formula	case	functional	ionization potential (IP) [eV]
ordered In0.5Ga0.5Se	two-dimensional structure, ε_biax = +4.8% in plane	HSE06@PBE	6.17